Simulation summary

crystal  system  functional  remark  initial-state O 1s binding-energy shift (relative to its element's mean in the defect-free film) [eV]  initial-state O 1s binding-energy shift (relative to the same atom without the defect) [eV]
InGaZnO₄ in the amorphous phase  O atom (bonded to 1 In, 1 Ga and 2 Zn; 2.97 Å from the defect) at an O vacancy holding one H (charge +1; as H on metal; the missing O was bonded to 1 Ga and 2 Zn; nearest metals Ga at 1.7 Å, Zn at 2.2 Å, Zn at 2.3 Å, Ga at 3.2 Å and Ga at 3.4 Å)  r2SCAN meta-GGA  not checked against measurements; a learned potential made the glass; without the cell's charged background, about 0.2 eV higher per unit of positive charge; with the core hole its sign may differ  0.05  0.05